According to PBEsol, triclinic ordered Mo0.75W0.25O3 [P1] has a theoretical density of 5.096 g cm⁻³, a mean nearest-neighbour (NN) spacing of 1.767 Å, a cell length a of 5.248 Å, a lattice parameter b of 5.327 Å, a cell length c of 7.734 Å and a mean bond length at the W site for 6-fold coordination of 1.932 Å.

According to r2SCAN, monoclinic ordered Y3GeTe1.5Se0.5 [C2] has a theoretical density of 5.773 g cm⁻³, a mean nearest-neighbour (NN) spacing of 2.922 Å, a cell length a of 7.343 Å, a lattice parameter b of 12.91 Å, a cell length c of 7.335 Å and an interaxial angle β in the conventional cell of 109.4 degrees.

According to r2SCAN, triclinic ordered Zr0.75Ti0.25S2 [P1] has a theoretical density of 3.990 g cm⁻³, a mean nearest-neighbour (NN) spacing of 2.497 Å, a cell length a of 6.095 Å, a lattice parameter b of 6.319 Å, a cell length c of 6.334 Å and a mean bond length at the Ti site for 7-fold coordination of 2.534 Å.

According to r2SCAN, tetragonal AuHfTi [P4/nmm] has a theoretical density of 12.48 g cm⁻³, a mean nearest-neighbour (NN) spacing of 2.797 Å, a cell length a of 3.288 Å, a cell length c of 10.42 Å and a mean distance d_avg of the 14 nearest atoms from the Hf site of 3.226 Å.

According to r2SCAN, fluorite-type Ga2Pt (-1% strain applied along the [001] axis) has a theoretical density of 10.65 g cm⁻³, a mean nearest-neighbour (NN) spacing of 2.568 Å, a min. Pt–1NN distance of 2.568 Å, a d_max from Pt to its first coordination shell of 2.568 Å and a mean ε_trans of 0.444 %.

At the r2SCAN level, rhombohedral Mg3Rh4Ta [R-3m] shows a theoretical density of 9.217 g cm⁻³, a mean nearest-neighbour (NN) spacing of 2.644 Å, a cell length a of 4.408 Å, a cell length c of 21.38 Å and a mean distance d_avg of the 8 nearest atoms from the Ta site of 2.656 Å.

At the HSE06 level, trigonal Li2PbSe2 [P-3m1] shows a theoretical density of 5.537 g cm⁻³, a mean nearest-neighbour (NN) spacing of 2.693 Å, a cell length a of 4.299 Å, a cell length c of 7.103 Å and a mean distance d_avg of the 7 nearest atoms from the Li site of 2.799 Å.

At the r2SCAN level, orthorhombic LuO2 [Immm] shows a theoretical density of 9.007 g cm⁻³, a mean nearest-neighbour (NN) spacing of 1.952 Å, a cell length a of 3.358 Å, a lattice parameter b of 4.206 Å, a cell length c of 10.81 Å and a mean distance d_avg of the 8 nearest atoms from the Lu site of 2.334 Å.

According to r2SCAN, rhombohedral Br6InNa2Sc [R3] has a theoretical density of 3.588 g cm⁻³, a mean nearest-neighbour (NN) spacing of 2.768 Å, a cell length a of 7.360 Å, a cell length c of 20.28 Å and a mean distance d_avg of the 6 nearest atoms from the Na site of 2.985 Å.

At the r2SCAN level, hexagonal AlB4Hf [P6/mmm] (1/1 SL) shows a theoretical density of 7.477 g cm⁻³, a mean nearest-neighbour (NN) spacing of 1.991 Å, a cell length a of 3.042 Å, a cell length c of 6.893 Å, a mean bond length at the Hf site for 12-fold coordination of 2.536 Å and a mean bond length at the Al site for 12-fold coordination of 2.387 Å.

According to HSE06+D3, monoclinic HTe2Y [P2_1/m] has a theoretical density of 4.735 g cm⁻³, a mean nearest-neighbour (NN) spacing of 2.347 Å, a cell length a of 6.064 Å, a lattice parameter b of 4.389 Å, a cell length c of 9.097 Å and an interaxial angle β in the conventional cell of 91.40 degrees.

According to r2SCAN, monoclinic InN4Sc2Y [C2/m] has a theoretical density of 5.771 g cm⁻³, a mean nearest-neighbour (NN) spacing of 2.285 Å, a cell length a of 10.92 Å, a lattice parameter b of 3.297 Å, a cell length c of 5.667 Å and an interaxial angle β in the conventional cell of 99.59 degrees.

According to PBEsol, tetragonal ordered Hf0.5Zr0.5TiP [I4mm] has a theoretical density of 7.476 g cm⁻³, a mean nearest-neighbour (NN) spacing of 2.616 Å, a cell length a of 3.646 Å, a cell length c of 14.28 Å and a mean distance d_avg of the 5 nearest atoms from the Hf site of 2.687 Å.

According to r2SCAN, orthorhombic AgAu3La [Imm2] has a theoretical density of 12.79 g cm⁻³, a mean nearest-neighbour (NN) spacing of 2.763 Å, a cell length a of 4.912 Å, a lattice parameter b of 6.643 Å, a cell length c of 6.667 Å and a mean bond length at the Au site for 9-fold coordination of 2.999 Å.

Experimentally, Ge3N4 (P63/m) has a = 8.028, c = 3.077 Å (β). Experimentally, Ge3N4 (hexagonal) has a density of 5.25 g/cm³ (powder, 298 K). At the r2SCAN level, beta-germanium(IV) nitride shows a theoretical density of 5.256 g cm⁻³, a mean nearest-neighbour (NN) spacing of 1.836 Å, a cell length a of 8.051 Å, a cell length c of 3.083 Å and a mean distance d_avg of the 4 nearest atoms from the Ge site of 1.839 Å.

According to PBEsol, hexagonal CScTeY [P-6m2] has a theoretical density of 5.797 g cm⁻³, a mean nearest-neighbour (NN) spacing of 2.580 Å, a cell length a of 3.662 Å, a cell length c of 13.49 Å and a mean distance d_avg of the 6 nearest atoms from the Te site of 3.005 Å.

At the rVV10 level, hexagonal vanadium(IV) selenide (VSe2) [P6_3mc] shows a theoretical density of 5.518 g cm⁻³, a mean nearest-neighbour (NN) spacing of 2.518 Å, a cell length a of 3.404 Å, a cell length c of 12.53 Å and a mean distance d_avg of the 3 nearest atoms from the Se site of 2.519 Å.

According to PBEsol, tetragonal Ru6TiW [P4/mmm] has a theoretical density of 12.55 g cm⁻³, a mean nearest-neighbour (NN) spacing of 2.686 Å, a cell length a of 3.822 Å, a cell length c of 7.594 Å and a mean distance d_avg of the 12 nearest atoms from the W site of 2.688 Å.

According to r2SCAN, trigonal CaO6PbW [P312] has a theoretical density of 6.965 g cm⁻³, a mean nearest-neighbour (NN) spacing of 2.011 Å, a cell length a of 5.433 Å, a cell length c of 4.916 Å and a mean distance d_avg of the 6 nearest atoms from the Ca site of 2.419 Å.

According to r2SCAN, tetragonal CdMg2O3 [P4/nmm] has a theoretical density of 5.345 g cm⁻³, a mean nearest-neighbour (NN) spacing of 2.091 Å, a cell length a of 3.135 Å, a cell length c of 13.22 Å and a mean distance d_avg of the 6 nearest atoms from the Cd site of 2.300 Å.

According to r2SCAN, MgZnTe2 [P-4m2] (3 + 3 superlattice) has a theoretical density of 4.605 g cm⁻³, a mean nearest-neighbour (NN) spacing of 2.715 Å, a cell length a of 4.431 Å, a cell length c of 19.00 Å, a mean bond length at the Zn site for 4-fold coordination of 2.668 Å and a mean bond length at the Mg site for 4-fold coordination of 2.780 Å.

According to r2SCAN, orthorhombic ordered In0.4Ga0.4Al0.2As [Imm2] has a theoretical density of 5.136 g cm⁻³, a mean nearest-neighbour (NN) spacing of 2.491 Å, a cell length a of 4.127 Å, a lattice parameter b of 20.64 Å, a cell length c of 5.849 Å and a mean distance d_avg of the 4 nearest atoms from the As site of 2.532 Å.

At the r2SCAN level, tetragonal ordered In0.6Al0.4As [I-4m2] shows a theoretical density of 4.918 g cm⁻³, a mean nearest-neighbour (NN) spacing of 2.554 Å, a cell length a of 4.193 Å, a cell length c of 29.70 Å and a mean distance d_avg of the 4 nearest atoms from the As site of 2.571 Å.

According to r2SCAN, cubic BaMgSc2 [Fm-3m] has a theoretical density of 3.561 g cm⁻³, a mean nearest-neighbour (NN) spacing of 3.365 Å, a cell length a of 7.770 Å and a mean distance d_avg of the 8 nearest atoms from the Sc site of 3.365 Å.